Relaxed structures from a DFT study of the step MoO2Cl2 → MoO2Cl* + Cl* on bare rutile TiO2(110)

They can include metastable forms, forms that only their symmetry keeps from distorting, and reference structures, such as a clean host or a free molecule. Many lattices were held, and may come from another functional. Learned potentials proposed many of the starting structures, and made any amorphous part.

A slab (2 Cl, 12 H, 1 Mo, 80 O and 36 Ti atoms), relaxed in r2SCAN+rVV10 with the first 54 atoms held:
131
Lattice="10.9719 0 0 3.3121 10.4601 0 0 0 23" pbc="T T F"
H 0.693 0.504 4.75
H 3.074 2.247 4.75
H 5.455 3.991 4.75
H 7.835 5.734 4.75
H 10.216 7.477 4.75
H 12.597 9.221 4.75
O 2.484 1.582 5.141
O 4.865 3.325 5.141
O 7.245 5.068 5.141
O 9.626 6.812 5.141
O 12.007 8.555 5.141
O 3.415 10.298 5.141
H 6.201 1.511 5.183
H 8.581 3.255 5.183
H 10.962 4.998 5.183
H 2.371 6.741 5.183
H 4.751 8.485 5.183
H 7.132 10.228 5.183
O 6.676 0.872 5.751
O 9.057 2.615 5.751
O 11.438 4.358 5.751
O 2.846 6.102 5.751
O 5.227 7.845 5.751
O 7.608 9.588 5.751
Ti 0 0 7.02
Ti 5.486 0 7.02
O 9.032 0.152 7.02
O 4.321 1.591 7.02
Ti 2.381 1.743 7.02
Ti 7.867 1.743 7.02
O 11.413 1.895 7.02
O 6.701 3.335 7.02
Ti 4.761 3.487 7.02
Ti 10.247 3.487 7.02
O 2.822 3.639 7.02
O 9.082 5.078 7.02
Ti 1.656 5.23 7.02
Ti 7.142 5.23 7.02
O 5.202 5.382 7.02
O 11.463 6.821 7.02
Ti 4.037 6.973 7.02
Ti 9.523 6.973 7.02
O 7.583 7.125 7.02
O 2.871 8.565 7.02
Ti 6.417 8.717 7.02
Ti 11.903 8.717 7.02
O 9.964 8.869 7.02
O 5.252 10.308 7.02
O 6.676 0.872 8.288
O 9.057 2.615 8.288
O 11.438 4.358 8.288
O 2.846 6.102 8.288
O 5.227 7.845 8.288
O 7.608 9.588 8.288
O 2.376 1.723 9.049
O 4.783 3.489 9.038
O 9.525 6.96 9.041
O 11.933 8.727 9.044
O 7.161 5.233 9.052
O 3.337 10.457 9.073
Ti 3.586 2.6 10.138
Ti 10.709 7.848 10.126
O 8.632 0.706 10.285
O 4.752 1.027 10.289
O 11.02 2.46 10.304
Ti 9.048 2.597 10.287
O 7.129 2.764 10.272
O 2.418 4.192 10.293
Ti 6.003 4.409 10.298
Ti 11.461 4.374 10.269
O 9.511 4.511 10.297
O 4.784 5.932 10.317
Ti 8.281 6.06 10.332
O 11.882 6.254 10.26
O 7.183 7.688 10.314
O 3.285 7.992 10.313
O 9.573 9.428 10.296
Ti 13.16 9.61 10.279
O 5.673 9.74 10.322
Ti 1.182 0.857 10.35
Ti 6.676 0.868 10.386
Ti 2.849 6.101 10.445
Ti 5.233 7.845 10.427
Ti 7.611 9.58 10.418
O 2.433 1.73 11.583
O 4.789 3.461 11.554
O 7.148 5.226 11.581
O 9.555 6.988 11.572
O 11.914 8.671 11.584
O 3.31 10.45 11.619
O 9.02 2.605 12.221
O 11.461 4.447 12.232
O 6.699 0.889 12.282
O 2.796 6.104 12.315
O 5.208 7.833 12.289
O 7.631 9.597 12.283
Ti 10.187 3.612 13.239
Ti 4.794 3.473 13.328
Ti 2.411 1.747 13.425
Ti 9.512 6.995 13.352
Ti 11.908 8.682 13.359
O 11.446 1.932 13.48
O 9 0.096 13.609
O 2.877 3.647 13.565
O 9.085 5.108 13.602
O 4.336 1.64 13.66
Ti 7.797 1.666 13.675
O 6.711 3.354 13.669
O 5.211 5.335 13.671
O 7.631 7.112 13.667
O 2.832 8.583 13.739
Ti 6.41 8.714 13.74
O 9.998 8.831 13.688
O 5.226 10.344 13.668
Ti 8.768 10.432 13.749
Ti 14.276 10.446 13.653
Ti 1.704 5.222 13.776
O 11.417 6.815 13.752
Ti 4.054 6.975 13.756
Ti 7.113 5.239 13.883
O 6.695 0.875 14.811
O 9.242 2.597 14.786
O 11.39 4.082 14.818
O 2.843 6.059 14.842
O 5.232 7.834 14.816
O 7.597 9.594 14.819
O 10.797 0.541 15.522
Mo 10.874 2.343 15.733
Cl 2.299 2.044 16.002
Cl 7.217 5.22 16.089
O 10.529 2.678 17.329

A slab (2 Cl, 12 H, 1 Mo, 80 O and 36 Ti atoms), relaxed in rev-vdW-DF2 with the first 54 atoms held:
131
Lattice="10.9719 0 0 3.3121 10.4601 0 0 0 23" pbc="T T F"
H 0.693 0.504 4.75
H 3.074 2.247 4.75
H 5.455 3.991 4.75
H 7.835 5.734 4.75
H 10.216 7.477 4.75
H 12.597 9.221 4.75
O 2.484 1.582 5.141
O 4.865 3.325 5.141
O 7.245 5.068 5.141
O 9.626 6.812 5.141
O 12.007 8.555 5.141
O 3.415 10.298 5.141
H 6.201 1.511 5.183
H 8.581 3.255 5.183
H 10.962 4.998 5.183
H 2.371 6.741 5.183
H 4.751 8.485 5.183
H 7.132 10.228 5.183
O 6.676 0.872 5.751
O 9.057 2.615 5.751
O 11.438 4.358 5.751
O 2.846 6.102 5.751
O 5.227 7.845 5.751
O 7.608 9.588 5.751
Ti 0 0 7.02
Ti 5.486 0 7.02
O 9.032 0.152 7.02
O 4.321 1.591 7.02
Ti 2.381 1.743 7.02
Ti 7.867 1.743 7.02
O 11.413 1.895 7.02
O 6.701 3.335 7.02
Ti 4.761 3.487 7.02
Ti 10.247 3.487 7.02
O 2.822 3.639 7.02
O 9.082 5.078 7.02
Ti 1.656 5.23 7.02
Ti 7.142 5.23 7.02
O 5.202 5.382 7.02
O 11.463 6.821 7.02
Ti 4.037 6.973 7.02
Ti 9.523 6.973 7.02
O 7.583 7.125 7.02
O 2.871 8.565 7.02
Ti 6.417 8.717 7.02
Ti 11.903 8.717 7.02
O 9.964 8.869 7.02
O 5.252 10.308 7.02
O 6.676 0.872 8.288
O 9.057 2.615 8.288
O 11.438 4.358 8.288
O 2.846 6.102 8.288
O 5.227 7.845 8.288
O 7.608 9.588 8.288
O 2.376 1.722 9.065
O 4.782 3.489 9.052
O 7.159 5.234 9.063
O 9.525 6.962 9.053
O 11.936 8.728 9.059
O 3.339 10.458 9.09
Ti 10.709 7.848 10.14
Ti 3.588 2.603 10.154
O 8.632 0.707 10.307
O 4.751 1.027 10.316
O 11.02 2.46 10.325
Ti 9.047 2.596 10.298
O 7.128 2.764 10.29
O 2.418 4.192 10.319
Ti 6.007 4.412 10.323
Ti 11.46 4.375 10.282
O 9.511 4.512 10.311
O 4.783 5.932 10.34
O 11.882 6.256 10.286
O 7.183 7.69 10.336
O 3.286 7.992 10.34
O 9.573 9.429 10.322
Ti 13.165 9.611 10.303
O 5.674 9.74 10.349
Ti 1.183 0.858 10.378
Ti 6.676 0.868 10.419
Ti 8.277 6.056 10.355
Ti 2.85 6.1 10.488
Ti 5.236 7.844 10.462
Ti 7.612 9.58 10.452
O 2.433 1.732 11.622
O 4.792 3.464 11.591
O 7.15 5.225 11.604
O 9.552 6.984 11.608
O 11.912 8.673 11.618
O 3.311 10.452 11.656
O 6.699 0.893 12.323
O 9.016 2.608 12.253
O 11.457 4.449 12.269
O 5.212 7.829 12.335
O 7.631 9.594 12.328
O 2.802 6.104 12.36
Ti 10.193 3.596 13.275
Ti 4.798 3.479 13.371
Ti 9.511 6.984 13.393
Ti 11.905 8.683 13.398
Ti 2.416 1.75 13.468
O 11.442 1.939 13.533
O 2.878 3.652 13.616
O 9 0.1 13.656
O 4.342 1.642 13.714
Ti 7.798 1.671 13.729
O 6.718 3.358 13.74
O 9.081 5.099 13.678
O 5.219 5.339 13.748
O 7.628 7.106 13.745
O 9.995 8.829 13.739
O 5.229 10.344 13.723
Ti 14.276 10.443 13.711
Ti 1.693 5.222 13.839
O 11.417 6.812 13.801
Ti 4.054 6.971 13.815
O 2.832 8.58 13.79
Ti 6.41 8.712 13.799
Ti 8.77 10.429 13.807
Ti 7.122 5.235 14.01
O 9.238 2.593 14.846
O 6.698 0.872 14.878
O 11.398 4.091 14.882
O 2.841 6.059 14.912
O 5.228 7.84 14.888
O 7.596 9.595 14.889
O 10.797 0.532 15.585
Mo 10.881 2.347 15.795
Cl 2.305 2.044 16.06
Cl 7.216 5.205 16.213
O 10.529 2.687 17.404

A slab (2 Cl, 12 H, 1 Mo, 80 O and 36 Ti atoms), relaxed in PBEsol with the first 54 atoms held:
131
Lattice="10.9719 0 0 3.3121 10.4601 0 0 0 23" pbc="T T F"
H 0.693 0.504 4.75
H 3.074 2.247 4.75
H 5.455 3.991 4.75
H 7.835 5.734 4.75
H 10.216 7.477 4.75
H 12.597 9.221 4.75
O 2.484 1.582 5.141
O 4.865 3.325 5.141
O 7.245 5.068 5.141
O 9.626 6.812 5.141
O 12.007 8.555 5.141
O 3.415 10.298 5.141
H 6.201 1.511 5.183
H 8.581 3.255 5.183
H 10.962 4.998 5.183
H 2.371 6.741 5.183
H 4.751 8.485 5.183
H 7.132 10.228 5.183
O 6.676 0.872 5.751
O 9.057 2.615 5.751
O 11.438 4.358 5.751
O 2.846 6.102 5.751
O 5.227 7.845 5.751
O 7.608 9.588 5.751
Ti 0 0 7.02
Ti 5.486 0 7.02
O 9.032 0.152 7.02
O 4.321 1.591 7.02
Ti 2.381 1.743 7.02
Ti 7.867 1.743 7.02
O 11.413 1.895 7.02
O 6.701 3.335 7.02
Ti 4.761 3.487 7.02
Ti 10.247 3.487 7.02
O 2.822 3.639 7.02
O 9.082 5.078 7.02
Ti 1.656 5.23 7.02
Ti 7.142 5.23 7.02
O 5.202 5.382 7.02
O 11.463 6.821 7.02
Ti 4.037 6.973 7.02
Ti 9.523 6.973 7.02
O 7.583 7.125 7.02
O 2.871 8.565 7.02
Ti 6.417 8.717 7.02
Ti 11.903 8.717 7.02
O 9.964 8.869 7.02
O 5.252 10.308 7.02
O 6.676 0.872 8.288
O 9.057 2.615 8.288
O 11.438 4.358 8.288
O 2.846 6.102 8.288
O 5.227 7.845 8.288
O 7.608 9.588 8.288
O 4.785 3.486 9.041
O 9.527 6.958 9.042
O 11.938 8.726 9.047
O 2.378 1.719 9.053
O 7.163 5.23 9.053
O 3.343 10.456 9.077
Ti 3.588 2.598 10.138
Ti 10.711 7.848 10.121
O 8.633 0.706 10.285
O 4.754 1.024 10.294
O 11.022 2.459 10.307
Ti 9.046 2.592 10.288
O 7.132 2.761 10.275
O 2.418 4.19 10.294
Ti 6.004 4.411 10.302
Ti 11.462 4.374 10.269
O 9.513 4.51 10.301
O 4.785 5.93 10.317
Ti 8.281 6.053 10.335
O 11.885 6.252 10.265
O 7.184 7.688 10.315
O 3.288 7.989 10.319
O 9.575 9.428 10.297
Ti 13.17 9.611 10.283
O 5.677 9.737 10.329
Ti 1.182 0.862 10.361
Ti 6.676 0.866 10.388
Ti 2.852 6.098 10.448
Ti 5.237 7.846 10.431
Ti 7.612 9.577 10.421
O 2.437 1.73 11.59
O 4.793 3.459 11.56
O 7.149 5.225 11.577
O 9.555 6.986 11.574
O 11.914 8.672 11.585
O 3.31 10.451 11.623
O 9.02 2.601 12.227
O 11.465 4.448 12.237
O 6.704 0.888 12.285
O 2.803 6.095 12.317
O 5.214 7.826 12.294
O 7.635 9.592 12.288
Ti 10.187 3.611 13.237
Ti 4.8 3.466 13.334
Ti 2.414 1.742 13.435
Ti 9.517 6.988 13.353
Ti 11.91 8.677 13.358
O 11.452 1.932 13.486
O 9 0.09 13.623
O 2.886 3.646 13.581
O 9.086 5.101 13.623
O 4.341 1.636 13.674
Ti 7.798 1.66 13.678
O 6.716 3.353 13.692
O 5.216 5.33 13.693
O 7.636 7.105 13.689
O 2.835 8.579 13.742
Ti 6.415 8.706 13.743
O 10.001 8.824 13.695
O 5.229 10.34 13.682
Ti 3.306 10.44 13.672
Ti 1.707 5.218 13.774
O 11.421 6.812 13.752
Ti 4.056 6.97 13.757
Ti 8.772 10.423 13.75
Ti 7.111 5.236 13.922
O 6.695 0.866 14.813
O 9.247 2.587 14.788
O 11.401 4.081 14.817
O 2.844 6.064 14.841
O 5.234 7.831 14.819
O 7.601 9.587 14.821
O 10.802 0.536 15.52
Mo 10.887 2.347 15.717
Cl 2.293 2.037 15.992
Cl 7.207 5.221 16.115
O 10.555 2.689 17.322
